Bi5Ga3Cl12 in R-3c by r2SCAN+rVV10 => B_0 20 GPa
Na3Ba3BiAs2 in P-62m by r2SCAN+rVV10 => B_0 32 GPa